With ωB97X-D3(BJ), we obtain for the gas-phase ligand exchange WOF4 + CH3C(O)OH → WO(CH3C(O)O)F3 + HF a reaction entropy at 298 K and 1 bar of -28.1 J/(mol K) and a zero-point contribution to the reaction enthalpy of -7.4 kJ/mol.